Computed values

GeLa3NaS7 in P63 by r²SCAN → computed minimum vertical gap between the valence and conduction bands 2.62 eV
C18H10Br2N2O2S in C2/c by HSE06 → computed minimum vertical gap between the valence and conduction bands 3.17 eV, computed band gap in the presence of spin-orbit coupling 3.16 eV